Simulation summary

formula & space group & case & functional & remark & ε$_s$ & experiment \\
\hline
ZnGa$_6$SnN$_8$ & #111 & - & DFT (PBEsol) & doubtful & 12.0 & - \\
MgIn$_2$Se$_4$ & #121 & - & GAM & doubtful & 10.6 & - \\
MgGeP$_2$O$_8$ & #12 & ε_[001] = +1%, uniaxial & DFT (PBEsol) & - & 9.5 & - \\
PbZrO$_3$ & #148 & - & r2SCAN meta-GGA & - & 16.0 & PbZrO3 (orthorhombic): static permittivity = 80 (ceramic, 298 K) \\